Computed values

Calculations on HgZnMg4O6 [#12] with DFT (LDA) (remark: doubtful: the cell and its end members may not have kept one structure) yield a formation energy referenced to the C2/m phases of Mg5HgO6 and Zn5HgO6 of -7.808 meV atom⁻¹.